When monoclinic In1 Ir1 S4 (#10) is calculated with vdW-DF-cx, the calculated bandgap energy is 0.32 eV.